Si(100)-(2×1) surface with every surface dimer terminated by one H per atom, etch step (*Si)2(*SiH)SiH + F2(g) → (*Si)2SiHF + *SiHF (F2 breaking the Si-Si dimer bond; doped with As; As in place of a subsurface Si, two bonds from the site), lateral cell area of 1.18 nm²; r2SCAN+rVV10; ΔZPE of reaction (separated reactants → product) 0.08 eV
otherwise H-covered Si(001)-2×1, with one Ge atom in the nearest like top site that isn't bonded to the site, reaction Cl* + H* → HCl(g) (recombinative desorption) at neighbouring atoms of two dimers in one row (Si-Cl and Si-H), 2.36 nm² cell; r2SCAN+rVV10; ΔZPE of reaction (to separated products) -0.08 eV